LAK on r2SCAN geometries gives an H atom (of a hydroxyl; nearest O at 0.972 and 2.50 Å; its O has In at 2.15 Å (which has 5 O), In at 2.19 Å (6 O)) at interstitial H (charge +1; as a hydroxyl; nearest metals Zn at 2.6 Å, In at 2.6 Å, In at 2.7 Å, Ga at 3.4 Å and Ga at 3.4 Å) in a-InGaZnO4 (cooling rate 270 K/ps) (remark: such values missed their lab check, which had only other elements; a learned potential made the glass) a nuclear quadrupole coupling constant C_Q of ²H of 0.286 MHz and an electric field gradient asymmetry parameter of 0.02.